DFT results

## La4SnPbO10 [P2/m], +3% uniaxial strain along [010]
r2SCAN results
mh* (harmonic average over directions): 1.895 mₑ
energy relative to the unstrained structure: 8.526 meV atom⁻¹
σ_uniaxial (tensile > 0): 6.502 GPa

## orthorhombic CuCsSe [Cmcm]
HLE17 results
remark: doubtful
mh* (harmonic average over directions): 0.901 mₑ

## monoclinic C5FeO5 [C2/c], at 6 GPa
r2SCAN+rVV10 results
remark: doubtful
mh* (harmonic average over directions): 5.357 mₑ

## trigonal TlSrO6I [P312]
PBEsol results
remark: doubtful
mh* (harmonic average over directions): 5.346 mₑ

## triclinic ZnLi2Br2I2 [P1], +2% uniaxial strain along [010], other dimensions held
GLLB-SC results
mh* (harmonic average over directions): 1.423 mₑ

## orthorhombic AlGa2B2N5 [Imm2]
PBEsol results
remark: doubtful
mh* (harmonic average over directions): 0.808 mₑ

## SbAlCl6 [C2/m]
r2SCAN+D3(BJ) results
mh* (harmonic average over directions): 1.988 mₑ

## tetragonal PdSr2H4 [I4/mmm]
PBEsol results
mh* (harmonic average over directions): 1.011 mₑ
G_VRH: 22.53 GPa
VRH Young's modulus: 57.38 GPa
elastic tensor component C11: 86.12 GPa
elastic tensor component C12: 17.64 GPa

## triclinic C5H4N2O3S2 [P-1], -1.2% biaxial strain in the (001) plane
rVV10 results
remark: doubtful: the cell isn't fully relaxed
mh* (harmonic average over directions): 1.791 mₑ
energy relative to the unstrained structure: 0.455 meV atom⁻¹
mean biaxial stress (tension positive): -0.535 GPa

## trigonal W2HfO8 [P-3m1]
HSEsol results
remark: doubtful
mh* (harmonic average over directions): 3.359 mₑ

## monoclinic CH7N7O4 [Pc], at 2 GPa
HSE06+D3(BJ) results
remark: doubtful
mh* (harmonic average over directions): 4.431 mₑ

## tetragonal Rb2TeCl4Br2 [I4/mmm], +0.8% uniaxial strain along [110]
PBEsol results
mh* (harmonic average over directions): 1.224 mₑ
energy relative to the unstrained structure: -0.042 meV atom⁻¹
σ_uniaxial (tensile > 0): 0.116 GPa

## Mn2Cl2BrI [R3m], +1% uniaxial strain along [0001], other dimensions held
r2SCAN+rVV10 results
mh* (harmonic average over directions): 0.644 mₑ
max. atomic spin moment ms: 4.537 μ_B
energy relative to the unstrained structure: 0.117 meV atom⁻¹
σ_uniaxial (tensile > 0): 0.233 GPa

## hexagonal PbS [P6_3mc]
r2SCAN-L results
mh* (harmonic average over directions): 0.441 mₑ
observed: PbS (Fm-3m): hole mass = 0.1 m_e

## Cu2HgZrS2Te2 [C2], -1.5% uniaxial strain along [001]
PBEsol results
remark: doubtful: the gap is so narrow that the bands may be inverted
mh* (harmonic average over directions): 0.546 mₑ

## monoclinic HgNa2SiSSe3 [Cm]
r2SCAN+D3(BJ) results
mh* (harmonic average over directions): 0.968 mₑ